Calculations on InH3O3 (P63/m, #176) with DFT (r2SCAN) (remark: doubtful: it includes the strain energy of another functional's geometry) yield a formation energy of -1.25 eV/atom. In experiments on InH3O3 (Im-3), the formation enthalpy is -895 kJ/mol (298 K).

With DFT (LDA), we obtain for Nb6CN2 (P312, #149) (remark: doubtful: it includes the strain energy of another functional's geometry) an energy of mixing from Nb2N and Nb2C in the P-31m structure of -22.87 meV/atom.